Calculated properties

We ran PBEsol on Zn randomly substituted for Si in NiSi (nickel monosilicide) [Pnma] (6.2 defects per 100 lattice sites, i.e. 12% of the Si sublattice) (remark: a cell changed shape, which a film might not allow) and found that its root-mean-square displacement of the atoms from their lattice sites is 0.11 Å and its largest principal strain against the perfect crystal at equal volume (in any cell, uncertain by up to 2 points) is 5.3 %.